Crystal, Symmetry, Case, Method, Remark, Result
orthorhombic Hg4ZnSe2Te3, Imm2, "[001], [010] shear strain component = +1.5%", r²SCAN, without LO-TO splitting, highest zone-center phonon frequency 179 cm⁻¹
orthorhombic In3RhGa2, Immm, in the unit cell of Mg3RhGa2, GGA-PBEsol, -, density of states within about 0.2 eV of the Fermi level 0.438 states/eV per atom
tetragonal Ga2Se2Te, I41md, +1% axial strain in the [001] direction, B3PW91, -, computed smallest direct gap 2.912 eV
monoclinic MgAgF4, P21/c, -, GGA-PBEsol, -, volume 13 Å³ per atom
Nb2PtAu, I4/mmm, -, GGA-PBEsol, -, elastic Debye temperature 332.4 K
tetragonal Ti3WCo2, P4/mmm, -, HISS, -, computed band gap 0.0 eV
rhombohedral CdSb2PbO6, R3, -, SevenNet-l3i5 (machine-learned potential), -, formation energy -1.1 eV per atom
tetragonal Ni2AuGa, P4/mmm, -, r2SCAN+rVV10, -, density of states within about 0.2 eV of the Fermi level 0.466 states/eV per atom; mean Fermi velocity 2.200 10⁵ m/s